Calculations on the gas-phase reaction PPhCl2 → PCl2 + Ph with a collision-limit estimate on PBE0-D3(BJ) (remark: not checked against measurements) yield a log10 of an upper bound on the high-pressure rate constant in s⁻¹ (200 °C) of -16.3, a log10 of an upper bound on the high-pressure rate constant in s⁻¹ (300 °C) of -10.0 and a log10 of an upper bound on the high-pressure rate constant in s⁻¹ (400 °C) of -5.7.
Calculations on the gas-phase reaction SF3 → SF2 + F with a collision-limit estimate on ωB97M(2)//PBE0-D3(BJ) (remark: not checked against measurements) yield a log10 of an upper bound on the high-pressure rate constant in s⁻¹ (200 °C) of -9.6, a log10 of an upper bound on the high-pressure rate constant in s⁻¹ (300 °C) of -5.1 and a log10 of an upper bound on the high-pressure rate constant in s⁻¹ (400 °C) of -2.0.
Calculations on the gas-phase reaction BaCl2 → BaCl + Cl with a collision-limit estimate on ωB97M(2)//PBE0-D3(BJ) (remark: not checked against measurements) yield a log10 of an upper bound on the high-pressure rate constant in s⁻¹ (200 °C) of -36.8, a log10 of an upper bound on the high-pressure rate constant in s⁻¹ (300 °C) of -27.7 and a log10 of an upper bound on the high-pressure rate constant in s⁻¹ (400 °C) of -21.2.
Calculations on the gas-phase reaction BiPhCl2 → BiCl2 + Ph with a collision-limit estimate on ωB97M(2)//PBE0-D3(BJ) (remark: not checked against measurements) yield a log10 of an upper bound on the high-pressure rate constant in s⁻¹ (200 °C) of -9.0, a log10 of an upper bound on the high-pressure rate constant in s⁻¹ (300 °C) of -4.1 and a log10 of an upper bound on the high-pressure rate constant in s⁻¹ (400 °C) of -0.6.
Calculations on the gas-phase reaction CoI(CO)4 → CoI(CO)3 + CO with a collision-limit estimate on ωB97M-V//PBE0-D3(BJ) (remark: not checked against measurements; unsure, as CCSD(T) disagrees; a ground state's spin is unsure; at the collision or kT/h limit) yield a log10 of an upper bound on the high-pressure rate constant in s⁻¹ (200 °C) of 13.0, a log10 of an upper bound on the high-pressure rate constant in s⁻¹ (300 °C) of 13.1 and a log10 of an upper bound on the high-pressure rate constant in s⁻¹ (400 °C) of 13.1.
With a collision-limit estimate on PBE0-D3(BJ), we obtain for the gas-phase reaction BCl2(NEtMe) → BCl(NEtMe) + Cl (remark: not checked against measurements) a log10 of an upper bound on the high-pressure rate constant in s⁻¹ (200 °C) of -37.1, a log10 of an upper bound on the high-pressure rate constant in s⁻¹ (300 °C) of -27.6 and a log10 of an upper bound on the high-pressure rate constant in s⁻¹ (400 °C) of -20.9.
With a collision-limit estimate on CCSD(T)//PBE0-D3(BJ), we obtain for the gas-phase reaction HfH(NMe2)3 → HfH(NMe2)2 + NMe2 (remark: not checked against measurements) a log10 of an upper bound on the high-pressure rate constant in s⁻¹ (200 °C) of -26.2, a log10 of an upper bound on the high-pressure rate constant in s⁻¹ (300 °C) of -18.2 and a log10 of an upper bound on the high-pressure rate constant in s⁻¹ (400 °C) of -12.5.
With a collision-limit estimate on PBE0-D3(BJ), we obtain for the gas-phase reaction In(hfac)3 → In(hfac)2 + hfac (hfac: hexafluoroacetylacetonato) (remark: not checked against measurements) a log10 of an upper bound on the high-pressure rate constant in s⁻¹ (200 °C) of -19.5, a log10 of an upper bound on the high-pressure rate constant in s⁻¹ (300 °C) of -12.2 and a log10 of an upper bound on the high-pressure rate constant in s⁻¹ (400 °C) of -7.1.
Calculations on the gas-phase reaction Ti(OMe)4(NMe3) → Ti(OMe)4 + NMe3 with a collision-limit estimate on ωB97M-V//PBE0-D3(BJ) (remark: not checked against measurements; at the collision or kT/h limit) yield a log10 of an upper bound on the high-pressure rate constant in s⁻¹ (300 °C) of 13.1.
Calculations on the gas-phase reaction Al2Me6 → 2 AlMe3 with a collision-limit estimate on CCSD(T)//PBE0-D3(BJ) (remark: not checked against measurements) yield a log10 of an upper bound on the high-pressure rate constant in s⁻¹ (200 °C) of 10.3, a log10 of an upper bound on the high-pressure rate constant in s⁻¹ (300 °C) of 11.8 and a log10 of an upper bound on the high-pressure rate constant in s⁻¹ (400 °C) of 12.7.
With a collision-limit estimate on r2SCAN-D4//PBE0-D3(BJ), we obtain for the gas-phase reaction Sc(thd)3 → Sc(thd)2 + thd (thd: 2,2,6,6-tetramethyl-3,5-heptanedionato) (remark: not checked against measurements; the functionals disagree widely) a log10 of an upper bound on the high-pressure rate constant in s⁻¹ (200 °C) of -27.8, a log10 of an upper bound on the high-pressure rate constant in s⁻¹ (300 °C) of -19.1 and a log10 of an upper bound on the high-pressure rate constant in s⁻¹ (400 °C) of -13.0.
Calculations on the gas-phase reaction Cu(nacnac)(PMe3) → Cu(nacnac) + PMe3 (nacnac: N,N'-dimethyl-2,4-pentanediiminato) with a collision-limit estimate on r2SCAN-D4//PBE0-D3(BJ) (remark: not checked against measurements) yield a log10 of an upper bound on the high-pressure rate constant in s⁻¹ (200 °C) of 0.5, a log10 of an upper bound on the high-pressure rate constant in s⁻¹ (300 °C) of 3.6 and a log10 of an upper bound on the high-pressure rate constant in s⁻¹ (400 °C) of 5.8.